Computed values

compound  symmetry  theory  calculated band gap [eV]
Na4Ga3Ge3O12Cl  P-43n  HSE  5.46